Calculated properties

Task: estimate the the study of a defect (r²SCAN+rVV10, against HSE06's band edges) result for Li_i in CuHg2InSe4 (#8).
Answer: E_form (mid-gap Fermi level, growth conditions favoring the defect) 0.16 eV and formation energy of the interstitial with the Fermi level at midgap, referenced to the pure element -1.80 eV

Task: estimate the the study of a defect (r²SCAN, against HSE06's band edges, with one trapped carrier's self-interaction removed) result for In_Ti in TiSiO4 (#216).
Answer: E_form (mid-gap Fermi level, growth conditions favoring the defect) 1.50 eV

Task: estimate the the study of a defect (r²SCAN+rVV10, against HSE06's band edges) result for Cd_i in Hg2CdTe2S (#36).
Answer: E_form (mid-gap Fermi level, growth conditions favoring the defect) 0.71 eV and formation energy of the interstitial with the Fermi level at midgap, referenced to the pure element 0.00 eV

Task: estimate the the study of a defect (r²SCAN, against HSE06's band edges) result for H_i in Ag2BeSiS4 (#82).
Answer: E_form (mid-gap Fermi level, growth conditions favoring the defect) 1.99 eV